Simulation summary

When Sc2PdSb3 (P-4m2) (+0.75% biaxial strain in the (001) plane) is calculated with HSE, the computed band gap is 0.00 eV.